Computed values

Formula & Space group & System & Method & Result \\
\hline
tetragonal CaTaGe(101) slab & P4/nmm & film thickness 3.6 Å & r²SCAN & workfunction 2.43 eV \\
rhombohedral GeBi2Te4 & R-3m & phosphorus substitutional on tellurium (P_Te) (3-fold site), substituted fraction x = 1/16 & rVV10 & substitution energy E_sub 1.09 eV \\